Calculated properties

At the HSE06 level, the (110) surface of Ta8Sn in I4/mmm (6.9 Å film) shows a calculated energy band gap of 0.0 eV.